First-principles data

Calculations on a N_3≡Sb configuration, Sb substituting for the dangling-bond Si, near the interface of Si3N4 on the polar Al0.25Ga0.75N faces (5.1 Å into the amorphous Si3N4 from interface 2, the N face, (000-1), of Al0.25Ga0.75N against Si3N4) with r²SCAN (remark: one site in one model; shallow levels aren't counted; its depth differs with its charge) yield a stable charge with the Fermi level at the VBM of Al0.25Ga0.75N of 1 e and a stable charge with the Fermi level at the CBM of Al0.25Ga0.75N of -1 e.